## Zr4PdAu (I422)
DFT (r2SCAN) results
formation energy: -0.46 eV per atom

## Ag5Au (Pmmm, No. 47)
AM05 results
remark: doubtful: it includes the strain energy of another functional's geometry
formation energy: -0.02 eV per atom

## CaSb2S3O (Cm, No. 8)
DFT-PBEsol results
formation energy: -1.01 eV per atom

## SnSiTe3 (P-31m, No. 162)
rVV10 results
formation energy: -0.15 eV per atom

## CuAgHgSnSe4 (I-4, No. 82)
hybrid DFT (HSE06) results
formation energy: -0.36 eV per atom

## Hf2Ti2N4SO (Amm2, No. 38)
WC results
remark: doubtful: it includes the strain energy of another functional's geometry
formation energy: -1.71 eV per atom

## NaLaTe2 (R-3m)
OFR2 results
formation energy: -1.53 eV per atom

## magnesium boronitride (Mg3BN3) (P4/mmm, No. 123), optimization started from an orthorhombic Pmmm cell
RPA@r²SCAN results
formation energy: -0.97 eV per atom

## Ti3Ru2Cu (P4/mmm, No. 123)
TPSS results
remark: doubtful: it includes the strain energy of another functional's geometry
formation energy: -0.51 eV per atom

## Pt3InC (Pm-3m, No. 221)
DFT (r2SCAN) results
formation energy: 0.20 eV per atom

## Mg2ZnN2 (C2/m)
hybrid DFT (HSE06) results
formation energy: -0.48 eV per atom

## SrRu2GeAs (I4mm, No. 107)
DFT-PBEsol results
formation energy: -0.60 eV per atom

## Cd4Co (I4/m, No. 87)
BEEF-vdW results
formation energy: 0.17 eV per atom

## BeZn3SeTe3 (Cm, No. 8)
r²SCAN+SOC results
formation energy: -0.57 eV per atom

## LiSrSb (P4/nmm, No. 129)
SOGGA results
formation energy: -0.93 eV per atom

## InGaS3 (Cmc21, No. 36)
r²SCAN+rVV10 results
formation energy: -0.87 eV per atom

## ordered Hf0.25Zr0.75Ag2 (Immm, No. 71)
rVV10 results
remark: doubtful: it includes the strain energy of another functional's geometry
formation energy: -0.03 eV per atom

## Ba4CuAuO4Cl2 (C2/m, No. 12)
DFT-PBEsol results
formation energy: -2.14 eV per atom

## MgRhZn (I4mm)
SCAN+rVV10 results
formation energy: -0.47 eV per atom

## Zn4Ag4Ge (I4/mmm, No. 139)
DFT-PBEsol results
formation energy: 0.01 eV per atom

## Zr6PdSb (Pm-3, No. 200)
DFT-PBEsol results
formation energy: -0.43 eV per atom

## ZnHfF6 (R-3, No. 148)
RPA@r²SCAN results
formation energy: -3.42 eV per atom

## Ta2WAl (Fm-3m, No. 225)
DFT-PBEsol results
formation energy: 0.00 eV per atom

## LiNbRhTl (F-43m, No. 216)
DFT (r2SCAN) results
formation energy: -0.22 eV per atom